| Crystal | Space group | Theory | Remark | ΔHf [eV/atom] |
|---|---|---|---|---|
| Li2ThAs2 | No. 164 | r2SCAN-L | - | -1.18 |
| Pt2NiAgTi8 | No. 10 | r2SCAN meta-GGA | doubtful: it includes the strain energy of another functional's geometry | -0.35 |
| AgCo4NiGa2 | No. 166 | GGA-PBEsol | - | 0.02 |
| Y2Cu2Se | No. 187 | HSE06 hybrid DFT | - | -0.90 |
| Mn3Fe3Co2Pd2 | No. 99 | BEEF-vdW | - | -0.01 |
| Ba2SrIrS6 | No. 225 | MS2 | doubtful: it includes the strain energy of another functional's geometry | -1.14 |
| RbKSnCl6 | I-4 | PET-OMAD-S+D3(BJ) (machine-learned potential) | - | -1.65 |
| NbFe3 | No. 221 | r2SCAN meta-GGA | doubtful | 0.20 |